First-principles data

NaBaZrBiO$_6$ (space group F$\bar{4}$3m) | r²SCAN (remark: doubtful: it includes the strain energy of another functional's geometry) | ΔE$_f$ -2.44 eV per atom
Sn$_2$GeS$_6$, free-standing 2D crystal | GGA-PBE | ⟨d$_{NN}$⟩ 2.483 Å | thickness between the outermost atoms 2.899 Å | a-axis length 6.258 Å | mean distance d$_{avg}$ of the 3 nearest atoms from the S site 2.542 Å
Zn$_4$S$_3$Se (space group P3m1), uniaxial strain ε = +2% along [0001] | PET-MAD-S 1.6 (machine-learned potential) | ΔE vs. the undeformed cell 2.998 meV per atom | longitudinal stress in uniaxial tension (+) or compression (−) 2.337 GPa
Ge4SSeTe2 (space group Pmm2) | GGA-PBE | calculated direct gap E$_g$,dir 0.187 eV
Zr$_3$TiO$_8$ (space group Pmm2) | rigid-ion Morse (force field) | volume per atom 11.3 A^3/atom
EuCa$_4$Zn$_5$Ge$_5$ (space group P3m1) | PBE+U | volume per atom 22.9 A^3/atom
InGa5Sc2N8 (space group P-42m), +2% uniaxial strain along [001] | GFN1-xTB (tight binding) | ΔE vs. the undeformed cell 1.327 meV per atom | longitudinal stress in uniaxial tension (+) or compression (−) 1.809 GPa
AlNO$_4$ (space group P3$_1$21), sheared by +3% between the [0001] and [1$\bar{1}$00] axes | GLLB-SC (remark: doubtful) | orientationally averaged effective hole mass (harmonic average) 6.066 m0
Hf3ZrSe5Te3 (space group Pm) | PBE+D3(BJ) | a-axis length 6.525 Å | lattice parameter b 3.790 Å | unit cell dimension c 12.63 Å | crystallographic density D$_x$ 7.468 g cm⁻³ | ⟨d$_{NN}$⟩ 2.715 Å | angle β between the conventional lattice vectors a and c 90.24 °
Ga2SeS (space group P63mc) | LDA | ΔE$_f$ -0.63 eV per atom
Hf$_3$ZrSe$_8$ (space group C2/m) | GGA-PBE | volume per atom 25.3 A^3/atom
Mn$_2$SnO$_4$ (space group Imma) | r²SCAN | total magnetic moment per atom 0.00 Bohr magnetons per atom; vs observed: Mn2SnO4 (spinel, Fd-3m): saturation moment per atom = 0.0543 μB (magnetisation)
PbGe$_2$SnTe$_5$ (space group P3m1), +1% equibiaxial strain in (0001) | rev-vdW-DF2 | volume per atom 30.5 A^3/atom
MnCu$_3$ (space group Cmmm), uniaxially strained by +1.5% along [010], zero transverse strain | SevenNet-0 (machine-learned potential) (remark: not the ground state) | ΔE vs. the undeformed cell 1.031 meV per atom | longitudinal stress in uniaxial tension (+) or compression (−) 1.746 GPa
BaPbTi$_2$O$_6$ (space group P4/mmm), -2.25% biaxial strain in (001), no Poisson relaxation | GGA-PBE (remark: doubtful: it includes the strain energy of another functional's geometry) | ΔE vs. the undeformed cell 44.82 meV per atom
TiNbAl$_6$ (space group C2/m) | PET-OMat-S (machine-learned potential) | Voigt–Reuss–Hill shear modulus 85.60 GPa | Young's modulus (Voigt–Reuss–Hill average) 205.6 GPa | polycrystalline Poisson's ratio ν (Hill average) 0.201 | longitudinal sound velocity v$_l$ (polycrystalline) 7.621 km s⁻¹ | polycrystalline transverse sound velocity 4.661 km s⁻¹ | Debye temperature from elastic wave velocities 608.8 K
CuO, free-standing 2D crystal | WC | work function φ 4.93 eV
LaZn3Si2 (space group P6/mmm), started as P6/mmm | rev-vdW-DF2 (remark: doubtful: it includes the strain energy of another functional's geometry) | ΔE$_f$ -0.18 eV per atom
CdI2-type HfSe$_2$ | rev-vdW-DF2 | lowest zone-center optical phonon frequency (negative if imaginary) 98.56 cm-1
Fe (space group I4/mmm) | GGA-PBE | calculated energy band gap 0.00 eV; vs observed: Fe (phase not stated): band gap = 0 eV (a metal, no gap)
FePb3S4 (space group Cmmm) | GGA-PBEsol | ΔE$_f$ -0.32 eV per atom
Au$_2$AgSb (space group Amm2) | GGA-PBE | calculated energy band gap 0.00 eV
NdLaI$_4$, free-standing 2D crystal | GGA-PBEsol | density of states within about 0.2 eV of the Fermi energy 1.073 states/eV per atom | spin polarization near the Fermi level 68.07 % | maximum site-projected spin moment 3.416 Bohr magnetons
NaPt$_3$Al (space group P6/mmm), uniaxial strain ε = +1% along [0001] | GGA-PBE | volume per atom 17.6 A^3/atom
GaSBr (space group Pmmn), uniaxial strain ε = -3.6% along [010] | PBE+D3(BJ) | a-axis length 3.563 Å | lattice parameter b 4.871 Å | unit cell dimension c 7.899 Å | crystallographic density D$_x$ 4.401 g cm⁻³ | ⟨d$_{NN}$⟩ 2.477 Å | shortest S–X distance (X in the first shell) 2.437 Å
Fe$_2$Pt$_2$Pd$_3$ (space group I4/mmm) | WC | total magnetic moment per atom 0.96 Bohr magnetons per atom
SnGe (space group P63mc) | SevenNet-0 (machine-learned potential) | E − E(P3m1) -17.46 meV per atom
KZnF$_3$ fluoroperovskite | GGA-PBE | a-axis length 4.132 Å | crystallographic density D$_x$ 3.801 g cm⁻³ | ⟨d$_{NN}$⟩ 2.237 Å; vs observed: a = 4.055 Å (cubic perovskite, X-ray diffraction), density = 4.02 g/cm³ (perovskite)
PdNiGeSi (space group P21/m), +4.5% biaxial strain in the (001) plane | GGA-PBE | volume per atom 15.0 A^3/atom
θ-CuGa$_2$, -1.5% equibiaxial strain in (001) | GGA-PBEsol | calculated energy band gap 0.00 eV
SnS$_2$, free-standing 2D crystal | LDA | lowest zone-center optical phonon frequency (negative if imaginary) 197.3 cm-1
Bi$_3$V$_3$N$_8$ (space group Pm), uniaxial strain ε = +2.4% along [100] | SevenNet-0 (machine-learned potential) (remark: doubtful: it relaxed to a cell whose proportions differ from the given one's by over 8%) | volume per atom 16.4 A^3/atom